First-principles data

compound, symmetry, case, functional, remark, smallest-magnitude principal value of the ²⁹Si hyperfine tensor [MHz], median-magnitude eigenvalue of A(²⁹Si) [MHz], largest-magnitude principal component of A(²⁹Si) [MHz]
α-quartz SiO₂, P3₂21, "As at the Si position adjacent to a Si vacancy, charge 0, spin 1/2, about C1 symmetry, nucleus: Si with 4 O at 1.61 to 1.62 Å, 3.12 Å from the atom with the most spin", hybrid DFT (HSE06), the isotropic part lacks core polarization, 0.47, 0.48, -0.77